First-principles data

Within PBEsol ΔSCF on r²SCAN+rVV10 geometries, a C atom (in C9H17N2Zr; bonded to 3 H and N; C-N 1.45 Å; one of 2 alike) of the adsorbed product of the step O-H* + ZrCp(NMe2)3 → O-Zr(C5H5)(NMe2)2* + HNMe2 on hydroxylated monoclinic ZrO2(001) surface (7.5 bridging OH/nm²) (coverage 0.93 per nm²) (remark: its lab check passed, but had no case like this; the product may have lower forms) is found to have a C 1s core ionization energy (relative to the vacuum level of the surface with no adsorbate, calibrated using one experimental peak) of 289.75 eV.
diffusion of O toward the bulk at the Al/Rh-terminated RhAl(110) surface (1.3 O atoms/nm², from its most stable site on the surface to that up to 2.15 Å deep) was studied in r²SCAN+rVV10 on rescaled rev-vdW-DF2 geometries (remark: not checked against measurements), where its overall classical barrier height (ZPE excluded) equals 3.68 eV.
Within DFT-HSE06, an O vacancy plus N close to the interface between Al2O3 and the (0001) face of GaN (1.1 Å into the amorphous Al2O3 from interface 2, the N face, (000-1), of GaN against Al2O3) (remark: one site in one model) is found to have a net spin magnetic moment in charge state -1 of 0.00 Bohr magnetons, a shortest bond length of the N atom, to Al, charge state -1 of 1.749 Å and a q_IAO(N), charge state -1 of -1.17 e.
InSb (F-43m) with Zn on 6.25% of the In sites (9.0×10²⁰ cm⁻³) (periodic array of neutral dopants, at the undoped r2SCAN+rVV10 lattice, no spin-orbit coupling) was studied in HSE06 on r²SCAN geometries (remark: this method missed its lab check), where its energy upshift ΔE of the fundamental absorption edge equals 0.591 eV, its m*_opt (holes) equals 0.393 m0 and its intraband plasma frequency equals 1.78 eV.